First-principles data

With MACE-MPA-0 (machine-learned potential), we obtain for Zn3CS (space group Pmmm) (remark: doubtful: it relaxed to a cell whose proportions differ from the given one's by over 8%) an average volume per atom of 15.7 Å^3/atom.